initially bare Si0.5Ge0.5(100), with buckled dimers (p(2×2)), after adsorbing 1.6 HCl per nm², 1.23 nm² cell | r²SCAN+rVV10 (remark: from a provisional projection; one random arrangement of the alloy) | ICOHP before modification, averaged over the intact back bonds to the Ge and Si neighbors of surface Si that goes on to bind 1 added Cl: -5.57 eV | ICOHP averaged over the intact back bonds from surface Si carrying 1 added Cl to its Ge and Si neighbors, after modification: -5.16 eV